DFT results

Within r²SCAN+rVV10, CsHgSbCl6 in P312 is found to have a Sb quadrupolar coupling magnitude of 1.30 MHz, a frequency of the uppermost Sb NQR line of 0.390 MHz, a principal EFG component V_zz at the Cl site of -9.62 ×10²¹ V/m², a Cl-site field-gradient asymmetry parameter of 0.62, a Cl quadrupolar coupling magnitude of 19.0 MHz and a frequency of the uppermost Cl NQR line of 10.1 MHz.

Within DFT-r2SCAN, tetragonal LaVO4 is found to have a V quadrupolar coupling magnitude of 5.77 MHz, a frequency of the uppermost V NQR line of 1.24 MHz, a principal EFG component V_zz at the O site of 1.94 ×10²¹ V/m², an O-site field-gradient asymmetry parameter of 0.48, an O quadrupolar coupling magnitude of 1.20 MHz and a frequency of the uppermost O NQR line of 0.345 MHz.

Within DFT-r2SCAN, Sr6CaHf(BO3)6 in R-3 is found to have a Ca quadrupolar coupling magnitude of 1.08 MHz, a frequency of the uppermost Ca NQR line of 0.231 MHz, a principal EFG component V_zz at the Hf site of 8.68 ×10²¹ V/m², a Hf-site field-gradient asymmetry parameter of 0.00, a Hf quadrupolar coupling magnitude of 708 MHz and a frequency of the uppermost Hf NQR line of 152 MHz.

Within DFT-r2SCAN, Hf4ZnN2 in Cmcm is found to have a N quadrupolar coupling magnitude of 0.457 MHz and a frequency of the uppermost N NQR line of 0.437 MHz.